When GaCl [C2/m, monoclinic] is calculated with PET-OMAD-S+D3(BJ) (machine-learned potential), the volume is 25.3 Å³/atom.
We ran GGA-PBEsol on Al2PAs [R-3m, rhombohedral] and found that its density of states within about 0.4 eV of the Fermi level is 0.327 states/eV per atom.
When Ti2Rh3 [I4/mmm, tetragonal] is calculated with PET-OMAD-S (machine-learned potential), the lowest optical phonon at the zone centre (negative if imaginary) is 87.85 cm⁻¹.
We ran HSE on the (100) surface of Ti3MoC4 [I4/mmm] (10.7 Å film) and found that its computed band gap is 0.00 eV.
We ran HSE on the (11-20) face of SrPtAl2 [R-3m, rhombohedral] (thickness t = 10.8 Å) (remark: doubtful) and found that its density of states within about 0.2 eV of the Fermi level is 0.540 states/eV per atom.
When a Ga atom occupying a Si lattice site (Ga_Si) (next to 6 Ti) in WTi5C4Si2 [P3m1, trigonal] (1 in every 8 substituted) is calculated with r²SCAN+SOC (remark: doubtful: it includes the strain energy of another functional's geometry), the substitution energy is 0.00 eV.
We ran SevenNet-l3i5 (machine-learned potential) on Sc substituting for Zr in ZrNbCo4 [F-43m] (1 in 4) and found that its substitution energy is 0.10 eV.
When the (11-20) surface of Pt2Zn4AlSi [P-6m2] (4.2 Å film) is calculated with HSE (remark: doubtful: it includes the strain energy of another functional's geometry), the surface energy is 1.32 J/m2.
We ran RPA@PBEsol on Fe3Ni3Pd2 [Cmmm, orthorhombic] (remark: doubtful: it includes the strain energy of another functional's geometry) and found that its formation energy is -0.10 eV/atom.
When the (0 1 0) face of NbW3Mo [Fmm2, orthorhombic] (thickness t = 4.5 Å) is calculated with r²SCAN+SOC (remark: doubtful: it includes the strain energy of another functional's geometry), the surface energy is 3.11 J/m2.
When Bi substituting for Te (site 1 of 3) in Sr6SeTe5 [C2/m] (1 in 15) is calculated with r²SCAN, the lattice constant a is 8.165 Å, the lattice constant b is 14.00 Å, the lattice constant c is 8.158 Å, the mean distance from the doped site to its 6 nearest neighbours is 3.396 Å and the change in volume per atom is 0.466 %.
We ran HSE on a Mn atom occupying an Au lattice site (Mn_Au) in Co2AuS4 [I4_1/amd, tetragonal] (1 in every 4 substituted) and found that its density of states within about 0.4 eV of the Fermi level is 0.250 states/eV per atom, its spin polarisation near the Fermi level is 10.84 %, its net spin moment of the cell is 4.194 μB and its largest spin moment on one atom is 4.218 μB.